Computed values

formula; case; functional; remark; initial-state O 1s core-level shift (CLS) from the mean O binding energy in the defect-free film [eV]; initial-state chemical shift of the O 1s XPS binding energy from the same atom's defect-free value [eV]
InGaZnO4 in the amorphous state; "O atom (bonded to 2 In, 1 Ga and 1 Zn; 2.93 Å from the defect) at an O vacancy holding one H (charge -1; as H on metal; the missing O was bonded to 1 In, 1 Ga and 1 Zn; nearest metals Zn at 2.0 Å, In at 2.1 Å, Ga at 2.2 Å, Ga at 2.6 Å and Ga at 2.9 Å)"; r²SCAN; "not checked against measurements; a learned potential made the glass; it may ionize in a larger cell; metals trap two of the electrons, and in HSE06 such forms are almost never as stable as charge +1; without the cell's charged background, about 0.2 eV higher per unit of positive charge; with the core hole its sign may differ"; -0.27; 0.04